{"compound": "cubic TiCo4Cu", "space_group": "No. 216", "method": "TM", "remark": "doubtful", "magnetization M [μB/atom]": 0.75}
{"compound": "triclinic Pd8Ni3Pt", "space_group": "No. 1", "system": "-0.8% [100] uniaxial strain", "method": "DFT-HSE06", "magnetization M [μB/atom]": 0.53}
{"compound": "orthorhombic Sc3Mn2IrSnGe2", "space_group": "No. 38", "system": "+4.5% [010] uniaxial strain", "method": "DFT-r2SCAN", "magnetization M [μB/atom]": 0.78}
{"compound": "trigonal Ru3RhCo6", "space_group": "No. 156", "system": "+4.5% [1-100] uniaxial strain", "method": "DFT-r2SCAN", "magnetization M [μB/atom]": 1.07}
{"compound": "orthorhombic Cr3Fe", "space_group": "No. 63", "system": "(001) in-plane biaxial strain of -1.6%", "method": "MVS", "remark": "doubtful", "magnetization M [μB/atom]": 0.39}
{"compound": "Pt2PdNi4", "space_group": "C2/m", "system": "spins ferromagnetic", "method": "WC", "magnetization M [μB/atom]": 0.53}
{"compound": "Ti2MnFeIr2Al2", "space_group": "P-4m2", "method": "DFT-PBEsol", "magnetization M [μB/atom]": 0.11}
{"compound": "Co2B", "space_group": "Pnma", "method": "OFR2", "magnetization M [μB/atom]": 0.50, "measured": "Co2B (I4/mcm): saturation moment per atom = 0.507 μB (printed per 3d atom)"}
{"compound": "Cs2MnF6", "space_group": "P-3m1", "method": "rSCAN", "magnetization M [μB/atom]": 0.33}
{"compound": "monoclinic ordered MgMnS1.5Se0.5", "space_group": "No. 8", "system": "+3% [001] uniaxial strain", "method": "TASK", "magnetization M [μB/atom]": 0.00}
{"compound": "trigonal TiV3Pb2Ge2", "space_group": "No. 156", "method": "DFT-PBEsol", "magnetization M [μB/atom]": 0.03}
{"compound": "Fe2AsI", "space_group": "R3m", "method": "SCAN", "magnetization M [μB/atom]": 1.34}